WTeO6 [Cmmm], -0.8% biaxial strain in the (100) plane / PBE0@PBE / theoretical energy gap 3.71 eV
tetragonal NiAu8 [I4/mmm] / PET-OMat-S (machine-learned potential) / bulk modulus 139 GPa